formula; case; functional; remark; result
Al(111)/wz-GaN(0001)/Al(111) heterostructure under short-circuit conditions; 8 cation planes thick, fcc Al strained to fit the film, single domain; r²SCAN+rVV10; "not checked against measurements; an electrode reconstructed; an interface reacted"; normalized out-of-plane polarization P/P_bulk in the middle of the film 100 %
Ti adatom on Al-terminated Cmmm Al2Ti(110); unreconstructed, most stable termination, a < b; RPBE; "the same calculation in r2SCAN missed its lab check on pure metals' adatoms; its lowest form is Ti on Al's site plus Al adatom; a lower path may exist; may not be converged with the cell's size; uses lower magnetic states in which it wasn't relaxed; this ideal face wouldn't be stable in equilibrium"; "migration barrier perpendicular to [001] 1.52 eV; activation energy for diffusion perpendicular to [001] (formation + migration), stoichiometric crystal at 300 °C 2.19 eV; saddle-point energy for hopping across [001], referenced to the unreconstructed defect 1.33 eV"
pristine TiN(100); "reaction [C2F3O2]* + MoO2Cl2 → Cl* + [C2F3O2]MoO2Cl* at a full inhibitor layer of CF3COOH (bound by CF3COOH → C2O2F3* + ½ H2; 5.6 per nm²), less one molecule per cell,, surface cell area 1.78 nm², p = 10 Pa"; transition-state theory on r²SCAN+rVV10; "not checked against measurements; an unconfirmed saddle; with estimated vibrations"; "Arrhenius activation energy at 400 °C, relative to the adsorbed state 3.34 eV; log10 of the forward prefactor in s⁻¹ at 400 °C, with the adsorbed state as the initial state 13.2; log10[k(400 °C)/s⁻¹] for the adsorbed precursor state reacting -11.8; base-10 logarithm of the reverse rate coefficient in s⁻¹ at 400 °C 8.3; log10 of the forward turnover frequency in s⁻¹ at 400 °C, neglecting the reverse reaction -12.0"
phosphorus–gold neutral-atom pair in isolation; lowest-lying state found, measured from the free-atom dissociation limit; scalar-relativistic PBE0; not checked against measurements; interatomic potential at 2 Å -2.112 eV